Simulation summary

1. PbCaF₄ (R-3m): PBE computed smallest direct gap 4.844 eV
2. wurtzite GaN (P63mc): optB88-vdW computed smallest direct gap 1.573 eV; vs experimental value: band gap = 3.5 eV (hexagonal, 0 K)
3. ordered GeS₀.₅Te₀.₅ (Pm): B3LYP computed smallest direct gap 1.240 eV
4. Sr2SnTiO6 (P4/mmm), on the lattice of Sr2SnZrO6: optB88-vdW computed smallest direct gap 1.837 eV
5. InOF (Fddd): GLLB-SC computed smallest direct gap 3.246 eV
6. ordered ZnGe₀.₅Si₀.₅N₂ (Pc), +1.5% biaxial strain in the (010) plane: HSE06@PBE computed smallest direct gap 3.977 eV
7. Y3Si6N11 (P4bm), +3% biaxial strain in the (001) plane: GFN1-xTB (tight binding) computed smallest direct gap 0.523 eV
8. ordered Mg₀.₇₅Zn₀.₂₅O (C2/m): GW (G0W0 from PBE) computed smallest direct gap 5.913 eV
9. InGa5N6 (P3m1), -1.5% biaxial strain in the (0001) plane: HSE06@PBE computed smallest direct gap 1.890 eV
10. Cs₃SbAsI₉ (P3m1): HSE06@PBE computed smallest direct gap 2.093 eV
11. Pb₂SbVO₆ (Amm2), +1.5% biaxial strain in the (100) plane: PBE computed smallest direct gap 1.689 eV
12. ZnSe (P4/nmm), +1.5% biaxial strain in the (001) plane: PBE computed smallest direct gap 1.330 eV; vs experimental value: unstrained ZnSe (F-43m): band gap = 2.58 eV (298 K, direct)